First-principles data

At the BLYP level, a (0001) film of CoNi2 (about 12 Å thick ({111} on the underlying cubic axes), with Pt for the outermost Ni) shows a near-Fermi-level density of states (DOS, window half-width ≈ 0.2 eV) of 1.194 states/eV per atom, a spin polarization near E_F of -69.66 % and a largest local magnetic moment (spin contribution) of 1.772 μ_B.
At the DFT-HSE06 level, a (010)-oriented surface of Ag2 Al4 Cu1 (Imm2) (slab thickness = 9.6 Å) (remark: doubtful: the cell's symmetry or starting geometry may have kept it from a lower structure) shows a near-Fermi-level density of states (DOS, window half-width ≈ 0.2 eV) of 0.293 states/eV per atom.
At the DFT-PBEsol level, a (001)-oriented surface of Ag1 Cu8 Pt3 (C2/m) (slab thickness = 12.8 Å) (remark: doubtful) shows a near-Fermi-level density of states (DOS, window half-width ≈ 0.2 eV) of 0.373 states/eV per atom.
According to HSE06+D3(BJ), TaPtS2Se2 (Cm) has a near-Fermi-level density of states (DOS, window half-width ≈ 0.2 eV) of 0.466 states/eV per atom.
At the DFT-r2SCAN level, the (100) surface of TiAg4 (I4/m) (12.8 Å film) (remark: doubtful: the average over energy may be far from the value at the Fermi level itself, and can even change the other way) shows a near-Fermi-level density of states (DOS, window half-width ≈ 0.2 eV) of 0.645 states/eV per atom.
According to DFT-PBEsol, a slab cut parallel to the (11-20) plane of Bi2 Hg1 Sn1 (approximately 9 Å thick, {110} in cubic notation, with cadmium replacing the outermost mercury) (remark: doubtful) has a near-Fermi-level density of states (DOS, window half-width ≈ 0.2 eV) of 0.592 states/eV per atom.
At the DFT-PBEsol level, a (11-20)-oriented surface of C1 Sn1 Y2 (R-3m) (slab thickness = 7.2 Å) (remark: doubtful) shows a near-Fermi-level density of states (DOS, window half-width ≈ 0.2 eV) of 0.405 states/eV per atom.
At the optB86b-vdW level, the (11-20) surface of NiAuSnSb (P3m1) (10.3 Å film) shows a near-Fermi-level density of states (DOS, window half-width ≈ 0.2 eV) of 0.536 states/eV per atom.
At the r2SCAN+SOC level, CdSnBi2 (I-42d) shows a near-Fermi-level density of states (DOS, window half-width ≈ 0.2 eV) of 0.121 states/eV per atom.
At the DFT-HSE06 level, ZrVAg (P4/nmm) shows a near-Fermi-level density of states (DOS, window half-width ≈ 0.2 eV) of 0.654 states/eV per atom.
According to DFT-PBEsol, a (110)-oriented surface of Mo4 Nb1 W5 (P4/mmm) (slab thickness = 4.5 Å) has a near-Fermi-level density of states (DOS, window half-width ≈ 0.2 eV) of 0.976 states/eV per atom.
At the DFT (LDA) level, a (110)-oriented surface of Al4 Ir1 Ni2 Rh1 (P4/mmm) (slab thickness = 10.4 Å) shows a near-Fermi-level density of states (DOS, window half-width ≈ 0.2 eV) of 0.449 states/eV per atom.
According to MVS, the (11-20) surface of Ba3Au (R-3m) (13.8 Å film) has a near-Fermi-level density of states (DOS, window half-width ≈ 0.2 eV) of 1.339 states/eV per atom.
According to r2SCAN+rVV10, a (100)-oriented surface of Co2 Ge1 N1 Sr1 (Cmcm) (slab thickness = 3.9 Å) has a near-Fermi-level density of states (DOS, window half-width ≈ 0.2 eV) of 0.776 states/eV per atom.
At the DFT-PBEsol level, Al1 Nb1 Ru3 Ti1 (Amm2) shows a near-Fermi-level density of states (DOS, window half-width ≈ 0.2 eV) of 0.209 states/eV per atom.
At the DFT (LDA) level, a (010)-oriented surface of Bi1 Se6 Sn5 (C2/m) (slab thickness = 12.4 Å) shows a near-Fermi-level density of states (DOS, window half-width ≈ 0.2 eV) of 0.322 states/eV per atom.
According to r2SCAN+SOC, a (100)-oriented surface of Ag3 Ga1 Mg1 Zn1 (P2_1/m) (slab thickness = 22.2 Å) has a near-Fermi-level density of states (DOS, window half-width ≈ 0.2 eV) of 0.287 states/eV per atom.
At the DFT-HSE06 level, a (100)-oriented surface of Ag1 Co1 Cu1 (C2/m) (slab thickness = 11.9 Å) shows a near-Fermi-level density of states (DOS, window half-width ≈ 0.2 eV) of 0.255 states/eV per atom and a spin polarization near E_F of -19.39 %.
According to DFT-HSE06, Ge1 La1 Mn2 Si1 (I4mm) has a near-Fermi-level density of states (DOS, window half-width ≈ 0.2 eV) of 0.443 states/eV per atom, a spin polarization near E_F of -39.74 % and a largest local magnetic moment (spin contribution) of 3.736 μ_B.
At the HSE06+D3(BJ) level, a free-standing 2D crystal of Br2 Ca3 Cu2 O4 (I4/mmm) (2 monolayers) shows a near-Fermi-level density of states (DOS, window half-width ≈ 0.2 eV) of 0.110 states/eV per atom.
At the r2SCAN+rVV10 level, a (10-10)-oriented surface of Al2 In3 Ti3 (P-62m) (slab thickness = 12.8 Å) shows a near-Fermi-level density of states (DOS, window half-width ≈ 0.2 eV) of 0.644 states/eV per atom.
At the DFT-PBEsol level, Cu1 Np1 O1 P1 (P4/nmm) shows a near-Fermi-level density of states (DOS, window half-width ≈ 0.2 eV) of 1.369 states/eV per atom, a spin polarization near E_F of 95.02 % and a largest local magnetic moment (spin contribution) of 2.684 μ_B.
According to DFT-r2SCAN, Cu2 Mg4 Y3 (C2/m) (remark: doubtful) has a near-Fermi-level density of states (DOS, window half-width ≈ 0.2 eV) of 0.610 states/eV per atom.
According to sX-LDA, a (311)-oriented surface of fluorite-type PtAl2 (slab thickness = 14.2 Å) has a near-Fermi-level density of states (DOS, window half-width ≈ 0.2 eV) of 0.370 states/eV per atom.
At the DFT-r2SCAN level, a (001)-oriented surface of Mg1 Ru6 V5 (Immm) (slab thickness = 18.9 Å) shows a near-Fermi-level density of states (DOS, window half-width ≈ 0.2 eV) of 0.915 states/eV per atom.
At the DFT-PBEsol level, a (10-10)-oriented surface of Cr2 Mo1 (P6_3/mmc) (slab thickness = 4.1 Å) shows a near-Fermi-level density of states (DOS, window half-width ≈ 0.2 eV) of 1.433 states/eV per atom.
At the DFT-PBEsol level, a (11-20)-oriented surface of Sb1 Sc2 Te1 (R3m) (slab thickness = 6.0 Å) shows a near-Fermi-level density of states (DOS, window half-width ≈ 0.2 eV) of 0.672 states/eV per atom.
At the r2SCAN+SOC level, a (100)-oriented surface of C4 Nb1 Ta2 Ti1 (I-4m2) (slab thickness = 8.8 Å) shows a near-Fermi-level density of states (DOS, window half-width ≈ 0.2 eV) of 0.270 states/eV per atom.
At the rMS-RPBEl level, a (001)-oriented surface of C2 O1 Ti6 (P4_2/mnm) (slab thickness = 13.7 Å) shows a near-Fermi-level density of states (DOS, window half-width ≈ 0.2 eV) of 0.708 states/eV per atom.
According to DFT-HSE06, Al1 Ir1 Mg1 Rh1 (F-43m) has a near-Fermi-level density of states (DOS, window half-width ≈ 0.2 eV) of 0.209 states/eV per atom and a Fermi-surface average of v_F of 11.54 10⁵ m/s.
According to HSE12s, Ir4Pt5 (I4/mmm) has a near-Fermi-level density of states (DOS, window half-width ≈ 0.2 eV) of 1.114 states/eV per atom.
At the DFT (LDA) level, a (010)-oriented surface of Fe2 Ga1 Mn1 (Immm) (slab thickness = 6.0 Å) shows a near-Fermi-level density of states (DOS, window half-width ≈ 0.2 eV) of 1.347 states/eV per atom, a spin polarization near E_F of -11.75 % and a largest local magnetic moment (spin contribution) of 3.017 μ_B.